{"compound": "trigonal ordered Mg0.25Zn0.75O", "space_group": "No. 156", "system": "-1.2% biaxial strain in the (0001) plane", "method": "rigid-ion Morse (force field)", "energy relative to the unstrained cell [meV/atom]": 1.935, "mean in-plane stress, positive in tension [GPa]": -2.246}